Simulation summary

When SrCaLu2O5 (space group P21/m) is calculated with r²SCAN, the crystal density is 7.31 g/cm^3 and the E_coh is 6.49 eV atom⁻¹.